Compound	System	Functional	Remark	Segregation energy from interstitial solution in bulk copper to the energetically most favourable site (negative if bound) [eV]
fcc Cu Σ27(115)[11̄0] symmetric tilt grain boundary with a solute O atom	1 solute atom per 1.00 nm²	RPBE	the same calculation in r2SCAN missed its lab check	-0.67